Computed values

With r²SCAN, we obtain for C migration by the interstitial mechanism in cubic Sc2O3 [Ia-3] (path: the lowest for long-range travel, charge -2) (remark: a rival form or path lies close; not checked against measurements) a migration barrier at a hydrostatic volumetric strain of -1.5% of 1.917 eV, a migration barrier at a hydrostatic volumetric strain of +1.5% of 1.979 eV, a lowest migration barrier over all orientations with uniaxial stress along [110] giving -1% strain of 1.859 eV and a lowest migration barrier over all orientations with uniaxial stress along [110] giving +1% strain of 1.926 eV.
Calculations on the aqueous conversion of [ZnBr2(H2O)2] (tetrahedral, singlet) to [ZnBr2(H2O)4] (octahedral, singlet) (balanced by liquid water) with r2SCAN-D4/SMD//B3LYP-D4 with no outer waters (remark: not checked against measurements) yield a standard Gibbs energy change at 25 °C of 25.8 kJ mol⁻¹.
Calculations on the exit-channel complex of the gas-phase RuH2Cl2 + AlH3 → RuH3Cl + AlH2Cl ligand exchange (triplet) with ωB97X-D3(BJ) yield a Ru-Cl internuclear distance for the bond broken in going from reactants to products of 2.74 Å, a Mayer bond order for the ruthenium–chlorine bond that undergoes cleavage in the reaction of 0.28, an Al-H internuclear distance for the bond broken in going from reactants to products of 1.82 Å, a Mayer bond order for the aluminum–hydrogen bond that undergoes cleavage in the reaction of 0.40, a r(Ru–H) for the bond made in the reaction of 1.71 Å and a Ru–H Mayer BO (bond made in the reaction) of 0.52.
With r2SCAN on HSE06 geometries, we obtain for Be at the Hf position (Be_Hf) in monoclinic HfO2 (charge -1, spin 1/2, about C1 symmetry, nucleus: Be with 3 O at 1.53 to 1.57 Å and 1 Hf at 2.59 Å, part of the defect, 3.21 Å from the atom with the most spin) (remark: this charge is never the stable one) an A_iso(⁹Be) of 0.11 MHz, a ⁹Be anisotropic hyperfine parameter b (A∥ = a + 2b) of -0.25 MHz, an e²qQ/h (⁹Be) of 1.95 MHz and a spin-up minus spin-down electron count in the atom's Voronoi cell of 0.000 electrons.